TlRbYb2S2Se2 (space group R3m), biaxially strained by -2.4% in the (0001) plane; PET-OMat-S (machine-learned potential); energy relative to the unstrained structure 9.086 meV/atom; mean biaxial stress (tension positive) -2.226 GPa
NbAs (space group I41md), +1.2% biaxial strain in the (001) plane; CHGNet 0.3.0 (machine-learned potential); energy relative to the unstrained structure 2.150 meV/atom; mean biaxial stress (tension positive) 1.486 GPa
AlScYN3 (space group P3m1), biaxially strained by -1.6% in the (10-10) plane; PET-MAD-S 1.6 (machine-learned potential); energy relative to the unstrained structure 7.169 meV/atom; mean biaxial stress (tension positive) -6.586 GPa
HfY2SiO7 (space group Cm), +1% axial strain in the [001] direction; MACE-MPA-0 (machine-learned potential); energy relative to the unstrained structure 0.370 meV/atom; uniaxial normal stress (compression negative) 0.807 GPa
ilmenite-type manganese metagermanate, biaxially strained by +2.4% in the (0001) plane; PET-OMat-S (machine-learned potential); energy relative to the unstrained structure 13.90 meV/atom; mean biaxial stress (tension positive) 8.231 GPa
Cu3AsS4 (space group Pmn21), +1% biaxial strain in the (001) plane, other dimensions held; GGA-PBE; energy relative to the unstrained structure 1.745 meV/atom; mean biaxial stress (tension positive) 1.614 GPa
cubic SrF2 (space group Fm-3m), -2% biaxial strain in the (110) plane; PBE+D3(BJ)+SOC; energy relative to the unstrained structure 5.438 meV/atom; mean biaxial stress (tension positive) -2.752 GPa
NbTa2N3 (space group Cm), biaxially strained by -1.6% in the (001) plane; GGA-PBE; energy relative to the unstrained structure 12.96 meV/atom; mean biaxial stress (tension positive) -12.03 GPa
wurtzite cadmium selenide, sheared by +0.75% between the [11-20] and [1-100] axes; PET-OMat-S (machine-learned potential); energy relative to the unstrained structure 0.076 meV/atom; shear stress σ_s 0.110 GPa
GaInS3 (space group R3c), biaxially strained by +1.5% in the (0001) plane; r2SCAN meta-GGA; energy relative to the unstrained structure 5.066 meV/atom; mean biaxial stress (tension positive) 2.626 GPa
2H-silicon carbide (space group P6_3mc), -1% axial strain in the [11-20] direction; SevenNet-l3i5 (machine-learned potential); energy relative to the unstrained structure 1.070 meV/atom; uniaxial normal stress (compression negative) -3.264 GPa
Ni3Co4Mn (space group P-4m2), (100)-plane biaxial strain: +1.6%, cell clamped out of plane; MEAM (force field); energy relative to the unstrained structure 7.083 meV/atom; mean biaxial stress (tension positive) 6.130 GPa
C40 vanadium disilicide, biaxially strained by +2% in the (0001) plane; PET-OMAD-S (machine-learned potential); energy relative to the unstrained structure 10.85 meV/atom; mean biaxial stress (tension positive) 6.690 GPa
NbHf2Sc (space group Pmm2), (001)-plane biaxial strain: -3%, cell clamped out of plane; SevenNet-0 (machine-learned potential) (remark: doubtful: it relaxed to a cell whose proportions differ from the given one's by over 8%); energy relative to the unstrained structure 24.90 meV/atom; mean biaxial stress (tension positive) -6.535 GPa
Sn2GeSiO8 (space group Pmmm), +1.5% shear strain between [010] and [100]; BLYP; energy relative to the unstrained structure 0.833 meV/atom; shear stress σ_s 1.549 GPa
rock-salt tin antimonide, -1% axial strain in the [111] direction; DFT-LDA; energy relative to the unstrained structure 0.354 meV/atom; uniaxial normal stress (compression negative) -0.398 GPa
wurtzite gallium nitride, biaxially strained by +1.5% in the (0001) plane; GFN1-xTB (tight binding); energy relative to the unstrained structure 3.800 meV/atom; mean biaxial stress (tension positive) 3.055 GPa
Ga2InAsSb2 (space group Cm), +2.4% axial strain in the [100] direction; GGA-PBEsol; energy relative to the unstrained structure 4.298 meV/atom; uniaxial normal stress (compression negative) 2.067 GPa
Ga5AlN4P2 (space group Cm), +1% biaxial strain in the (001) plane; GGA-PBE; energy relative to the unstrained structure 1.975 meV/atom; mean biaxial stress (tension positive) 2.262 GPa
tungsten ditelluride, nanosheet, -0.5% equibiaxial in-plane strain; PET-OMAD-S (machine-learned potential); energy relative to the unstrained structure 0.588 meV/atom; mean normal membrane stress (tension positive) -0.542 N/m
Ru3LaSi2 (space group P6/mmm), biaxially strained by +3% in the (0001) plane; GGA-PBEsol (remark: doubtful); energy relative to the unstrained structure 7.638 meV/atom; mean biaxial stress (tension positive) 2.064 GPa
SnZrS4, nanosheet, +2% in-plane uniaxial strain perpendicular to the shortest lattice vector; GGA-PBEsol; energy relative to the unstrained structure 2.710 meV/atom; in-plane uniaxial stress (+ tensile, − compressive) 1.110 N/m
YIn2N3 (space group C2/c), -4.5% biaxial strain in the (001) plane; GGA-PBEsol; energy relative to the unstrained structure 66.94 meV/atom; mean biaxial stress (tension positive) -19.21 GPa
Zr2SrBaO6 (space group Amm2), biaxially strained by +1.5% in the (010) plane; rigid-ion Morse (force field) (remark: doubtful); energy relative to the unstrained structure 6.657 meV/atom; mean biaxial stress (tension positive) 4.750 GPa